ordered Na0.75Li0.25Cl (#221) by BLYP (remark: doubtful: it includes the strain energy of another functional's geometry) -> excess enthalpy over a mechanical mixture of Fm-3m LiCl and Fm-3m NaCl 21.16 meV per atom